Calculated properties

hydroxylated m-HfO2(-111) termination (per nm²: 2.3 terminal OH, 2.3 μ-OH, 2.3 H2O), Cl atom (in Cl3Si; bonded to Si, and to Hf of the surface; one of 2 alike) of reacted SiCl4 (split into Cl3Si (on Hf and O) and Cl (with no bond to the surface)), adsorbed at a surface density of 0.76 × 10¹⁴ per cm²
functional: HSE06 ΔSCF on r2SCAN+rVV10 geometries
remark: its lab check passed, but had no case like this; other products may be lower
EB(Cl 2p3/2) (adsorbate-free surface E_vac = 0, calibrated to one experimental line): 204.12 eV